DFT results

According to TASK, interstitial O near the interface of SiO2 on Si0.75Ge0.25(110) strained to Si (0.3 Å into the amorphous SiO2 from interface 1, bonded to 2 Si at charge 0) (remark: one site in one model; shallow levels aren't counted; the defect moves or rebonds away from this site) has a q (E_VBM ≤ E_F ≤ E_CBM, Si0.75Ge0.25) of 0.00 e.